TmLuO2(O2) (P2/m), (11-1) slab | r2SCAN+rVV10 (remark: 4f levels left out) | semilocal electron affinity: 1.60 eV | semilocal ionisation energy: 5.96 eV
Cs3Li2CuSeS2 (P21/m), (100) surface | r2SCAN+rVV10 | semilocal electron affinity: 0.04 eV | semilocal ionisation energy: 2.37 eV